## ZnSnP₂ (zinc tin phosphide) [I4̄2d, no. 122]
hybrid DFT (HSE06) results
calculated spin-orbit-corrected bandgap Eg: 1.73 eV
observed: band gap 1.45 eV (chalcopyrite, 300 K, direct, undoped)